| formula | case | theory | remark | result |
|---|---|---|---|---|
| Co(0001) (clean surface) | surface Co atom (bonded to 9 Co, and to Cl of the adsorbate; 0.1 Å above the adsorbate-free surface's top heavy atom; one of 6 alike) beside reacted Cl2 (split into 2 × Cl (on Co)), coverage 1.19 per nm² | r²SCAN ΔSCF on r²SCAN+rVV10 geometries | other products may be lower; about the mean of a spin-split line | Co 2p3/2 relative binding energy (substrate line set to zero) -0.18 eV; Co 2p3/2 CLS in the initial-state approximation, relative to the substrate peak -0.20 eV; final-state relaxation term in BE(Co 2p3/2) − BE(substrate Co 2p3/2) 0.02 eV |
| bare CoSi2(111), ending in a Si-Co-Si trilayer | surface Co atom (bonded to 7 Si, and to N of the adsorbate; 0.6 Å below the adsorbate-free surface's top heavy atom) beside intact adsorbed N2O, coverage 0.91 per nm² | PBEsol ΔSCF on r²SCAN+rVV10 geometries | its lab check passed, but had no case like this; at best metastable, as a reacted form is lower | Co 2p3/2 relative binding energy (substrate line set to zero) 0.06 eV |